DFT results

When CaCu2O2 (calcium copper oxide) (space group I4_1/amd) is calculated with r²SCAN, the volume per atom is 13 Å³/atom.
We ran r2SCAN+rVV10 on Ag5Cl7 (space group P-1) and found that its volume per atom is 22 Å³/atom.